First-principles data

Ag2PbSiS4 (I222, No. 23) by r2SCAN + spin-orbit coupling => hole-band spin splitting 0.00 meV, valence-band linear Rashba/Dresselhaus spin-splitting coefficient 0.08 eV Å, spin splitting of the conduction band 440 meV
Tb2MgGe2 (P4/mbm, No. 127) by DFT-r2SCAN => formation energy from the elements -0.9 eV atom⁻¹
RuZn5 (Immm, No. 71), 99Ru nuclear gamma resonance (NGR) spectrum by DFT-r2SCAN => Ru Mössbauer isomer shift with respect to ruthenium metal -0.66 mm/s, Ru Mössbauer quadrupole coupling constant e²qQ -0.19 mm/s, electric field gradient (EFG) V_zz at ruthenium nuclei -2.47 ×10²¹ V/m², EFG asymmetry (Ru) 0.55
Hf2Cu2Sn (Cmmm, No. 65) by DFT-r2SCAN => CIE 1976 lightness 77, a* (CIELAB colour) 0.00, CIE b* 3, CIELAB chroma C* 3
MnSO4 (Cmcm, No. 63) by r2SCAN+U shifted to the HSE06 gap => n(0) 1.67, ε_inf 2.78, n(589 nm) 1.68, long-wavelength birefringence 0.022, birefringence at 589 nm 0.023, Abbe no. 67
Sn5TeSe5 (C2/m) by r2SCAN+rVV10 => maximum ρλ over the transport axes 42.4 ×10⁻¹⁶ Ω m²
Ca3Pt2 (R-3, No. 148) by DFT-r2SCAN => ⟨V_Bader⟩(Ca) 15.4 Å3, ⟨V_Bader⟩(Pt) 39.3 Å3
ScV2 (I4/mmm, No. 139) by r2SCAN + spin-orbit coupling => anisotropy constant K 0.23 MJ/m³, magnetic anisotropy ΔE 0.038 meV per magnetic atom
LaCu2Zn4 (I4/mmm, No. 139) by DFT-r2SCAN => interband ε_2 at 3 eV 12, interband ε_2 at 5 eV 7.0
TlBiPo2 (R-3m, No. 166) by r2SCAN+rVV10 => electric field gradient (EFG) V_zz at thallium nuclei -3.22 ×10²¹ V/m², EFG asymmetry (Tl) 0.00, electric field gradient (EFG) V_zz at bismuth nuclei -2.83 ×10²¹ V/m², EFG asymmetry (Bi) 0.00, Bi NQCC (absolute value) 28.9 MHz, Bi NQR frequency ν_NQR (highest line) 4.82 MHz
YICl2 (C2/m, No. 12) by r2SCAN+rVV10 => E above hull 22 meV atom⁻¹, E_coh per atom 4.43 eV atom⁻¹, density 3.47 g/cm^3, formation energy per atom including spin-orbit coupling -2.316 eV atom⁻¹
TiNbSn2Sb2 (P4mm) by DFT-r2SCAN => CIE 1976 lightness 77, a* (CIELAB colour) 1, CIE b* -3, CIELAB chroma C* 3
BaY(BO3)2 (R-3, No. 148) by DFT-r2SCAN => position of the reflectivity dip 580 nm, reflectance at the local minimum of the reflection spectrum 2 %
KNa2CuF8 (P-1, No. 2) by DFT-r2SCAN => ⟨V_Bader⟩(K) 19.2 Å3, ⟨V_Bader⟩(Na) 8.0 Å3, ⟨V_Bader⟩(Cu) 6.3 Å3, ⟨V_Bader⟩(F) 14.4 Å3
Er3NiSi3 (C2/m, No. 12) by DFT-r2SCAN => unscreened intraband plasma energy 2.41 eV, minimum unscreened plasma energy over polarizations 2.13 eV, lowest-energy plasmon 16.10 eV, total solar absorptance of an opaque surface 51 %, luminous transmittance T_lum for a 10 nm thin film 30 %, hyperbolic bandwidth 0.00 eV
CsZn2MnI8 (R-3) by r2SCAN+U+rVV10 => 3d-projected local density of states at the Fermi level per eV per zinc atom 0.044, 3d-projected local density of states at the Fermi level per eV per manganese atom 0.26, 5p-projected local density of states at the Fermi level per eV per iodine atom 1.17
NaAgOsBr6 (P-31c, No. 163) by DFT-HSE06 => calculated lowest direct bandgap 1.32 eV
InGa3Te4 (P6_3mc, No. 186) by r2SCAN+rVV10 => volume per atom 32 A^3/atom
FePt12Cu3 (P4/mmm) by DFT-r2SCAN => bulk modulus 245 GPa
RuRh2Pt2 (Immm, No. 71) by DFT-r2SCAN => interband ε_2 at 0.5 eV 206, interband ε_2 at 0.75 eV 168, interband ε_2 at 1 eV 93, interband ε_2 at 1.25 eV 61, interband ε_2 at 1.5 eV 44, interband ε_2 at 2 eV 30
Mg7NiSi4O16 (P-1, No. 2) by r2SCAN+U shifted to the HSE06 gap => n (λ = 589 nm, E at 19° to c) 1.65, refractive index at 589 nm in a direction 24° from the b axis 1.66, RI at 589 nm (vibration direction 16° from a) 1.68
BaLaBiCuO5 (P4mm, No. 99) by r2SCAN+U => electric field gradient (EFG) V_zz at barium nuclei 15.5 ×10²¹ V/m², EFG asymmetry (Ba) 0.00, Ba NQCC (absolute value) 88.5 MHz, Ba NQR frequency ν_NQR (highest line) 44.2 MHz, electric field gradient (EFG) V_zz at lanthanum nuclei -8.24 ×10²¹ V/m², EFG asymmetry (La) 0.00
CaBe2P2 (P-3m1, No. 164) by DFT-r2SCAN => shear modulus 65.5 GPa, E-modulus 156 GPa, Poisson ratio 0.19, density 2.49 g/cm^3, B 85.2 GPa, universal elastic anisotropy index 0.33
Nb (Fddd, No. 70) by DFT-r2SCAN => formation energy from the elements 0.1 eV atom⁻¹
Rb3SmY2Se6 (C2/m, No. 12) by r2SCAN+rVV10 => energy separation between the two highest valence bands 0.00 eV
Mn2AlC (P6_3/mmc, No. 194) by DFT-r2SCAN => net magnetization 0.0 μ_B/atom
Y2PdPt3Ge4 (P-4m2, No. 115) by DFT-r2SCAN => interband ε_2 at 3 eV 9.7, interband ε_2 at 5 eV 7.6
Tl2CdBr8 (C2/m, No. 12) by DFT-r2SCAN => r2SCAN gap without SOC 1.57 eV
Co2VAl (Fm-3m, No. 225) by DFT-r2SCAN => CIE 1976 lightness 85, a* (CIELAB colour) -5, CIE b* -1, CIELAB chroma C* 5
SbO(SO4) (P-1, No. 2) by r2SCAN + spin-orbit coupling => hole-band spin splitting 0.00 meV, valence-band linear Rashba/Dresselhaus spin-splitting coefficient 0.00 eV Å, spin splitting of the conduction band 0.00 meV, k-linear conduction-band spin-splitting coefficient 0.00 eV Å
SrMgB2O5 (P21/c) by DFT-r2SCAN => shear modulus 38.7 GPa, E-modulus 101 GPa, Poisson ratio 0.31, density 3.50 g/cm^3, B 78.6 GPa, universal elastic anisotropy index 2.9; vs measured: density 3.499 g/cm³ (calculated from X-ray cell, X-ray diffraction)
MgZn2-type DyOs2 by DFT-r2SCAN => shear modulus 48.9 GPa, E-modulus 137 GPa, Poisson ratio 0.40, density 16.9 g/cm^3, B 228 GPa, universal elastic anisotropy index 0.09